amorphous InGaZnO₄ generated with a cooling rate of 3 K/ps, O atom (bonded to 2 In and 1 Zn; to 3 In and 1 Zn without the defect; 3.78 Å from the defect) at an O vacancy holding two H (charge +2; as one H on metal and a hydroxyl; the missing O was bonded to 2 In, 1 Ga and 1 Zn; nearest metals Ga at 1.9 Å, Zn at 2.1 Å, In at 2.3 Å, In at 2.5 Å and Zn at 3.3 Å); LAK on r²SCAN geometries (remark: such values missed their lab check; a learned potential made the glass); quadrupole coupling C_Q of ¹⁷O 4.70 MHz